DFT results

an isolated pair of neutral Cl and Sr atoms, lowest electronic state found, head-on collision, by centre-of-mass energy by scalar-relativistic MP2 (remark: not checked against measurements) -> distance of closest approach (at 1 eV) 1.887 Å, distance of closest approach (at 3 eV) 1.811 Å, distance of closest approach (at 10 eV) 1.635 Å, distance of closest approach (at 30 eV) 1.384 Å, distance of closest approach (at 100 eV) 1.067 Å, distance of closest approach (at 300 eV) 0.795 Å
metal–ligand bond scission in the adsorbed Ru(acac)3 precursor giving surface-bound Ru(acac)2 and acac species on Ru(10$\bar{1}$1), acac: acetylacetonate by rev-vdW-DF2 (remark: this method puts whole depositions too far uphill; close to its periodic image, so may depend on the cell's size) -> reaction energy (each species adsorbed separately) -0.85 eV
tetragonal WSi$_{2}$(112) slab with Si termination and a CH adsorbate layer, 1.24 nm² of surface per periodic cell by r2SCAN+rVV10//rev-vdW-DF2 (remark: not checked against measurements; the surface itself rearranges) -> mean formation energy per adsorbate (4.8 per nm², against CH4(g) and H2(g)) 1.02 eV, mean formation energy per adsorbate (6.4 per nm², against CH4(g) and H2(g)) 1.11 eV, mean formation energy per adsorbate (8.0 per nm², against CH4(g) and H2(g)) 1.19 eV, mean formation energy per adsorbate (8.8 per nm², against CH4(g) and H2(g)) 1.23 eV, mean formation energy per adsorbate (11.3 per nm², against CH4(g) and H2(g)) 1.60 eV
wurtzite gallium mononitride in P6$_{3}$mc, point defect As$_\text{N}$, charge 0, atom: N with 4 Ga at 1.96 Å, 5.2 Å from the defect by r2SCAN meta-GGA -> Bader charge of N (ground state) -1.63 e, change in the Bader charge of N (from the perfect crystal) -0.02 e
clean Si(001)-(2×1) with one subsurface Ge atom just below the reaction site, reaction BH3(g) → BH2* + H* (dissociative adsorption) at the two atoms of one dimer (bare Si and bare Si), cell cross-section 2.36 nm² parallel to the surface by r2SCAN+rVV10 (remark: not checked against measurements) -> adsorption energy before reaction (negative if bound) -2.19 eV, reaction energy (from the separated reactants to the product) -2.16 eV
gas-phase ligand exchange between SiH$_{2}$Cl$_{2}$ and Zn(C$_{2}$H$_{5}$)$_{2}$ to form SiHCl$_{2}$CH$_{2}$CH$_{3}$ and ZnH(C$_{2}$H$_{5}$) by r2SCAN-D4//ωB97X-D3(BJ) (remark: not checked against measurements) -> activation enthalpy at 298 K (from separated reactants, singlet path) 86.5 kJ/mol
formation of the Te(NCO)⁺/NCO⁻ ion pair in electron collisions with free Te(NCO)$_{2}$ molecules by CCSD(T)//ωB97X-D3(BJ) (remark: not checked against measurements) -> thermochemical threshold energy at 0 K 7.69 eV
A-type lanthanum sesquioxide, point defect Si$_\text{i}$ by r2SCAN with HSE06 band edges (remark: r2SCAN misplaces the host's 4f levels; a lower state may be missing; an unsure finite-size correction; the host's gap may be too narrow) -> transition level above valence band (+4/+2) 3.35 eV, transition level below conduction band (+4/+2) 1.94 eV